Compound & Symmetry & Case & Functional & Result \\
\hline
orthorhombic ZrRuAl & Cmcm, #63 & neutral vacant Ru site, supercell size: 36 atoms & HSE06 & average DOS within approximately ±0.4 eV of the Fermi level 0.449 states/eV per atom \\
trigonal TiTaSi & P31m, #157 & neutral Ta-on-Ti antisite defect, supercell size: 27 atoms & HSE06 & average DOS within approximately ±0.4 eV of the Fermi level 0.642 states/eV per atom \\
monoclinic Ca2Mg3Au2Ga & Cm, #8 & neutral vacant Au site (next to 3 Ca, 1 Ga and 5 Mg), supercell size: 48 atoms & r2SCAN+SOC & average DOS within approximately ±0.4 eV of the Fermi level 0.458 states/eV per atom \\
tetragonal LaGa6Al & P4/mmm, #123 & Ni substituting for Al, 1 out of 4 & PBEsol & average DOS within approximately ±0.4 eV of the Fermi level 0.365 states/eV per atom \\
monoclinic ZrSn2Te2Se4 & Cm, #8 & - & rev-vdW-DF2 & average DOS within approximately ±0.4 eV of the Fermi level 0.348 states/eV per atom \\
orthorhombic ordered Zr0.5Ti0.5Ge0.5Si1.5 & C2221, #20 & neutral vacant Si site (14-fold site), supercell size: 36 atoms & AM05 & average DOS within approximately ±0.4 eV of the Fermi level 0.460 states/eV per atom \\
hexagonal HfPtAl & P-62c, #190 & Pd substituting for Pt (9-fold site), 1 out of 12 & OFR2 & average DOS within approximately ±0.4 eV of the Fermi level 0.392 states/eV per atom \\
tetragonal ScPd5Te & P4/mmm, #123 & Br substituting for Te, 1 out of 4 & LDA & average DOS within approximately ±0.4 eV of the Fermi level 0.414 states/eV per atom \\
CsCl-type cobalt monosilicide & Pm-3m, #221 & Nb substituting for Co, x_Nb = 12.5% & PBEsol & average DOS within approximately ±0.4 eV of the Fermi level 0.748 states/eV per atom; spin polarisation of the electronic states near the Fermi level -11.67 % \\
tetragonal CrFeNi6 & P4/mmm, #123 & - & r2SCAN+rVV10 & average DOS within approximately ±0.4 eV of the Fermi level 0.849 states/eV per atom; spin polarisation of the electronic states near the Fermi level 13.35 %; maximum spin magnetic moment on a single atom 3.198 μ_B \\
tetragonal NbRh & P4/mmm, #123 & Re substituting for Nb, 1 out of 16 & PBEsol & average DOS within approximately ±0.4 eV of the Fermi level 0.798 states/eV per atom \\
orthorhombic LaFeAl4 & Pmma, #51 & - & TM & average DOS within approximately ±0.4 eV of the Fermi level 0.612 states/eV per atom \\
triclinic CaRhAl11 & P-1, #2 & - & optB88-vdW & average DOS within approximately ±0.4 eV of the Fermi level 0.369 states/eV per atom \\
Hf2TiIr2PdZnIn2 & Amm2 & - & r2SCAN & average DOS within approximately ±0.4 eV of the Fermi level 0.462 states/eV per atom; mixing energy relative to Ti3Ir2PdZnIn2 and Hf3Ir2PdZnIn2 in the Amm2 structure 7.688 meV/atom \\
Mg3Si2 & P4/mbm & neutral Mg vacancy (4-fold site), 40-atom cell & PBEsol & average DOS within approximately ±0.4 eV of the Fermi level 0.277 states/eV per atom \\
trigonal Ta2NbB6 & P-31m, #162 & - & HISS & average DOS within approximately ±0.4 eV of the Fermi level 0.257 states/eV per atom \\